Simulation summary

Compound; Space group; System; Functional; Remark; ²⁹Si isotropic hyperfine coupling constant [MHz]; A_dip(²⁹Si) (A∥ = A_iso + 2A_dip) [MHz]
4H-silicon carbide; P6₃mc, hexagonal; iridium replacing silicon, 4H polytype, charge -1, spin 1, on the hexagonal site of Si, about Cs symmetry, nucleus: Si with 4 C at 1.85 to 1.90 Å, 3.08 Å from the atom with the most spin, mean of 2 alike; PBEsol on HSE06 geometries; "the ground state is unsure; the isotropic part lacks core polarization"; -11.4; -0.38
silicon (Si); -; defect pair of a substitutional zinc atom and interstitial cobalt, charge -1, spin 1, about C3v symmetry, nucleus: Si with 4 Si at 2.34 to 2.39 Å and 1 Co at 2.48 Å, 2.48 Å from the atom with the most spin, mean of 3 alike; PBEsol on HSE06 geometries; the isotropic part lacks core polarization; -1.25; -0.61